[revPBE] ReWS2Se2, isolated sheet (remark: doubtful): valence band maximum below the vacuum level = 3.9 eV
[revTPSS] monoclinic SnSi3CGe3 (Cm) (remark: doubtful: it includes the strain energy of another functional's geometry): ΔEf = 0.2 eV/atom
[PW91] tetragonal In2Na3F5 (I4/mmm) (remark: doubtful): electron effective mass m* = 0.73 m_0
[MACE-MPA-0 (machine-learned potential)] TiNb2N3 (P-3m1): lowest zone-center optical phonon frequency (negative if imaginary) = 88.68 cm^-1
[PBE] Pt2PdNiGe4 (Pm): cell volume per atom = 16 Å³/atom
[PET-OMAD-S (machine-learned potential)] trigonal PtPdTe2 (P-3m1), ε_[1-100] = +2.4%, uniaxial: energy relative to the unstrained structure = 2.088 meV/atom, uniaxial stress (tension positive) = 1.444 GPa
[LDA] hexagonal NbScSe4 (P-6m2), (0001)-plane biaxial strain: +2.4%, cell clamped out of plane: density of states N(E) averaged over approximately EF ± 0.2 eV = 1.155 states/eV per atom
[AM05] tetragonal NbZrHfVO8 (I-4), under 6 GPa: calculated band-gap energy = 0.0 eV
[PBE] SnBiSbTe4, sheet: electron affinity = 4.3 eV
[PBE] LiNbO3-type SnMgO3 (remark: doubtful: the cell isn't fully relaxed; without LO-TO splitting): ω_max(Γ) = 613 cm^-1
[PBE] LiBSe2 (P3m1), +3% biaxial strain in the (0001) plane: energy relative to the unstrained structure = 11.16 meV/atom, half-trace of the in-plane stress tensor (compression negative) = 3.091 GPa
[r2SCAN] SrPbTi2O6 (P4/mmm), +0.5% biaxial strain in the (001) plane: lattice strain perpendicular to the (001) planes = -0.349 %